Simulation summary

Q: What does WC give for ordered SrAl0.5In0.5Sn in P63mc (remark: doubtful: it includes the strain energy of another functional's geometry)?
A: The enthalpy of mixing ΔH_mix from the P63/mmc end members SrInSn and SrAlSn is 7.27 meV/atom.